Simulation summary

bare Cu(111) surface relative to amorphous SiO₂ with 4.1 OH nm⁻², initial uptake of tetrakis(dimethylamido)hafnium after the inhibitor 1,3-dimethylimidazol-2-ylidene (100 Pa; a full layer wherever it stays), P_prec = 10 Pa
functional: transition-state theory on r²SCAN+rVV10 (no better than guessing on published processes)
remark: this method missed its lab check on sticking probabilities; first steps on ideal surfaces, not a film's selectivity; one patch of a glass that a learned potential made; the slab has a lower form; this approach missed its lab check on selectivity; uptake on Cu(111) is rough; uptake on SiO2 is rough
log10 uptake rate on Cu(111) minus log10 uptake rate on SiO₂ at 150 °C: -22.4
log10 uptake rate on Cu(111) minus log10 uptake rate on SiO₂ at 250 °C: -18.3